First-principles data

| compound | symmetry | system | method | remark | result |
|---|---|---|---|---|---|
| CuTi3 | Pm-3m | on the lattice of Zr3Cu | PBEsol | - | DOS near EF (about ±0.2 eV) 2.052 states/eV per atom; average Fermi velocity 1.413 10⁵ m/s; DOS spin polarization near EF -4.63 %; largest on-site spin moment 0.061 Bohr magnetons |
| NiCaSi2 | Cmmm | - | PBEsol | - | DOS near EF (about ±0.2 eV) 0.403 states/eV per atom; Hill-averaged shear modulus GH 68.89 GPa; E_Hill 169.1 GPa; energy difference ΔE with respect to the Cmcm phase 34.35 meV atom⁻¹; polycrystalline Poisson's ratio ν (Hill average) 0.227; polycrystalline longitudinal sound velocity 7.053 km s⁻¹ |
| NiOsF6 | R-3 | - | AM05 | - | DOS near EF (about ±0.2 eV) 0.480 states/eV per atom; DOS spin polarization near EF -99.23 %; largest on-site spin moment 1.603 Bohr magnetons |
| ZrWSTe3 | P3m1 | - | vdW-DF3-opt2 | doubtful | DOS near EF (about ±0.2 eV) 0.373 states/eV per atom |
| Sn4CoPd2 | C2/m | +1.5% biaxial strain in the (001) plane | r²SCAN | - | DOS near EF (about ±0.2 eV) 0.440 states/eV per atom; ΔE vs. the undeformed cell 2.960 meV atom⁻¹; avg. in-plane stress (+ = tension) 1.520 GPa |
| Ta9Cu | Cmmm | - | r²SCAN | - | DOS near EF (about ±0.2 eV) 1.193 states/eV per atom |
| L12 Pd3Ti | - | - | HSE06 | - | DOS near EF (about ±0.2 eV) 0.235 states/eV per atom; average Fermi velocity 4.649 10⁵ m/s |
| LaCuAl4Ge2 | R-3m | - | N12 | - | DOS near EF (about ±0.2 eV) 0.217 states/eV per atom |
| PdFe5 | P-3m1 | - | WC | - | DOS near EF (about ±0.2 eV) 0.961 states/eV per atom; DOS spin polarization near EF -57.22 %; largest on-site spin moment 2.774 Bohr magnetons |
| Cu2AgFe | I-4m2 | - | PBEsol | - | DOS near EF (about ±0.2 eV) 0.803 states/eV per atom; average Fermi velocity 3.205 10⁵ m/s; DOS spin polarization near EF -63.96 %; largest on-site spin moment 2.810 Bohr magnetons; E_MCA (positive: easy axis, negative: easy plane) 0.130 meV atom⁻¹; magneto-crystalline anisotropy energy (MAE) per volume (positive values favour an easy axis) 1.623 MJ/m³ |
| Pd3IrZr2Si4 | P-4m2 | on the lattice of Zr2IrNi3Si4 | r²SCAN | - | DOS near EF (about ±0.2 eV) 0.312 states/eV per atom |
| Sc5Sb4S | I4/m | - | r²SCAN | - | DOS near EF (about ±0.2 eV) 0.267 states/eV per atom; Hill-averaged shear modulus GH 45.76 GPa; E_Hill 113.9 GPa; elastic stiffness coefficient c11 157.1 GPa; elastic stiffness coefficient c12 43.01 GPa; elastic stiffness coefficient c13 25.31 GPa |
| CoV3 | P63/mmc | - | LDA | - | DOS near EF (about ±0.2 eV) 1.365 states/eV per atom |
| ZnRh2Ba2 | R-3m | - | mBEEF | - | DOS near EF (about ±0.2 eV) 0.662 states/eV per atom |
| Sn4AuPt2 | R-3m | - | OFR2 | - | DOS near EF (about ±0.2 eV) 0.319 states/eV per atom |
| CuNi3Co4 | P2/m | - | r²SCAN | - | DOS near EF (about ±0.2 eV) 0.785 states/eV per atom; DOS spin polarization near EF -66.14 %; largest on-site spin moment 2.056 Bohr magnetons |